Calculated properties

- Fr$_2$TiTe$_3$O$_{12}$ (No. 166): HSE06 calculated direct band gap 3.61 eV, calculated band gap with SOC 3.27 eV, calculated direct band gap with SOC 3.59 eV